With rVV10, we obtain for Hf3Se5Te3W in P3m1, no. 156 a density ρ of 7.822 g/cm3, an average nearest-neighbor distance ⟨dNN⟩ of 2.755 Å, a unit-cell parameter a of 3.688 Å, a cell length c of 26.97 Å and a mean distance between the hafnium site and the 6 closest atoms of 2.778 Å.

With DFT (PBE), we obtain for CuInO2 in P4/mmm, no. 123 (under 12 GPa pressure) a unit-cell parameter a of 3.910 Å, a cell length c of 2.952 Å, a density ρ of 7.740 g/cm3 and an average nearest-neighbor distance ⟨dNN⟩ of 2.079 Å.

With DFT-LDA, we obtain for AlMn2Zn in P4/mmm, no. 123 ([110]–[001] shear strain: +1.5%) a N(E) within ~0.2 eV of EF of 0.745 states/eV per atom, a Fermi-surface average of vF of 3.520 10⁵ m/s, a spin polarization near EF of -36.17 % and a largest on-site spin moment of 2.343 Bohr magnetons.

Calculations on C2HfSiV2 in P3m1, no. 156 with MACE-MPA-0 (machine-learned potential) yield an elastic modulus C44 of 75.75 GPa.

With SevenNet-l3i5 (machine-learned potential), we obtain for CsLuSn2O6 in I-42m a minimum optical phonon frequency ω_min at the Γ point (imaginary modes negative) of -179.6 cm⁻¹.

Calculations on MoO9ReTe in Amm2, no. 38 with SevenNet-l3i5 (machine-learned potential) (remark: without LO-TO splitting) yield a highest optical phonon frequency at Γ of 937 cm⁻¹.

Calculations on AgCa2Co in P4/mmm, no. 123 with DFT (PBEsol) yield a magnetic moment per atom of 0.16 μB per atom.

With MACE-MPA-0 (machine-learned potential), we obtain for Cr2HfN4Zr in Pmm2, no. 25 a formation energy per atom of -0.90 eV atom⁻¹.

Calculations on Lu3NbO7 in Cmcm, no. 63 with MACE-MPA-0+D3(BJ) (machine-learned potential) yield a K0 of 165 GPa.

Calculations on BaMnS3 in P6_3/mmc, no. 194 (non-spin-polarized) with r2SCAN meta-GGA yield a N(E) within ~0.2 eV of EF of 0.951 states/eV per atom.

Calculations on O6PbSn2Sr in Fm-3m, no. 225 with MACE-MPA-0 (machine-learned potential) yield a K0 of 133 GPa.

Calculations on AlAs2CaCu in Pmmm, no. 47 with PBE+SOC yield a N(E) within ~0.2 eV of EF of 0.354 states/eV per atom.